compound	case	method	remark	result
HfO2(-111) (monoclinic, hydroxylated, 2.3 terminal OH nm⁻² + 2.3 bridging OH nm⁻²)	surface O atom (bonded to 3 Hf, and to Si of the adsorbate; 1.1 Å below the adsorbate-free surface's top heavy atom) beside the adsorbed product of the step O-H* + Si2Cl6 → O-Si(SiCl3)Cl2* + HCl (SiCl3 = trichlorosilyl), adsorbate coverage of 0.76 per nm²	r²SCAN ΔSCF on r²SCAN+rVV10 geometries	its lab check passed, but had no case like this; the product may have lower forms	oxygen 1s ionisation energy referred to the adsorbate-free surface's vacuum level after calibration against a single measured line 535.83 eV; O 1s core-level shift with respect to the substrate line 0.62 eV; O 1s initial-state shift vs. the substrate line 0.33 eV; final-state relaxation term in BE(O 1s) − BE(substrate O 1s) 0.29 eV
(101) face of alpha-cristobalite SiO2 carrying 4.9 hydroxyls per square nanometre as single silanols	O atom (in C6H21HfN3O4Ta; bonded to Ta and Hf) of the adsorbed product of the step Ta-O-H* + Hf(NMe2)4 → Ta-O-Hf(NMe2)3* + HNMe2 (earlier: TaCl5 binds at O-H and loses Cl as HCl, then H2O replaces the grafted group's Cl with OH, releasing HCl (four times)), adsorbate coverage of 0.61 per nm²	PBEsol ΔSCF on r²SCAN+rVV10 geometries	its lab check passed, but had no case like this; the product may have lower forms	oxygen 1s ionisation energy referred to the adsorbate-free surface's vacuum level after calibration against a single measured line 536.35 eV; O 1s core-level shift with respect to the substrate line -1.59 eV